α-cristobalite SiO$_2$(101) surface with 4.9 single silanol groups per nm², band of the Hf-Cl stretch of Cl bonded to Hf (the higher in wavenumber of 2 such; one mode per cell) at the reacting site after the step Ta-O-H* + HfCl4 → Ta-O-HfCl3* + HCl (earlier: TaCl5 binds at O-H and loses Cl as HCl, then H2O replaces the grafted group's Cl with OH, releasing HCl (four times)), cell covering 1.6 square nanometres by rev-vdW-DF2 (remark: such values missed their lab check in r2SCAN+rVV10; the product may have lower forms; less sure, as it couples to atoms that were held) -> harmonic vibrational frequency 374 cm⁻¹